First-principles data

Within WC, SrZrO3 in No. 63 (remark: doubtful: it includes the strain energy of another functional's geometry) is found to have an energy relative to the Pm-3m structure of -41.86 meV/atom.
Within PET-OMat-S (machine-learned potential), Mn2SSe in P3m1 (remark: not the ground state) is found to have a shear modulus (Hill average) of 18.02 GPa, a Young's modulus (Hill average) of 48.43 GPa, an elastic constant C11 of 74.85 GPa, an elastic constant C12 of 35.98 GPa, an elastic constant C13 of 40.18 GPa and an elastic constant C33 of 83.75 GPa.